Computed values

r2SCAN+rVV10 predicts that a substitutional As impurity at the Se site (As_Se) (site 5 of 6) in MgCdSe2 [P3m1] (substituted fraction x = 1/24) has a substitution energy of 3.18 eV.
DFT (r2SCAN) gives a slab model of the (10-10) surface of Pd2Te3 (t ≈ 11 Å, outermost Te atoms replaced with S) a work function of 5.50 eV.
r2SCAN+rVV10 gives Al3InB4Sb6As2 [Cm] a formation energy from the elements of 0.17 eV atom⁻¹.
TPSS gives Mg6YAg4 [P-6m2] a N(E) within ~0.4 eV of EF of 0.438 states/eV per atom.
DFT (PBEsol) gives a neutral Si monovacancy (V_Si) (site 2 of 4) in Ti5Nb5Si6 [Cm] (48-atom supercell, referenced to the pure elements) an E_f of 3.83 eV.
DFT (r2SCAN) predicts that a substitutional Hf impurity at the Nb site (Hf_Nb) in TiNbSn4 [I4/mcm] (substituted fraction x = 1/4) has a N(E) within ~0.4 eV of EF of 0.631 states/eV per atom.
r2SCAN+SOC gives FrAgSnF6 [P312] a CBM effective mass of 0.60 mₑ.
hybrid DFT (HSE06) gives Hf7TiMo6 [Pm] a computed electronic band gap of 0.00 eV.